Simulation summary

CoPt (Pm-3m) (at 4 GPa) was studied in EAM (force field), where its enthalpy relative to the P-6m2 structure equals -19.46 meV/atom.
LiInO2 (P63/mmc) (at 4 GPa) was studied in GGA-PBEsol (remark: doubtful: it includes the strain energy of another functional's geometry), where its enthalpy relative to the P-6m2 structure equals 80.09 meV/atom.
B2 nickel titanium (at 7.5 GPa) was studied in MEAM (force field), where its enthalpy relative to the P-6m2 structure equals -416.0 meV/atom.